Computed values

Compound; System; Functional; Remark; Binding energy offset of the hafnium 4f7/2 photoemission peak from the substrate's own peak [eV]
fluorinated monoclinic HfO₂(001) surface with 7.6 bridging F atoms per nm²; Hf atom (bonded to 4 N, and to O and F of the surface) of intact adsorbed Hf(NMe2)4, coverage 0.95 per nm²; HSE06 ΔSCF on r2SCAN+rVV10 geometries; "its lab check passed, but had no case like this; one of several forms of this termination; the surface is metastable, as it has a lower form; less sure for a transition metal in a compound"; -0.98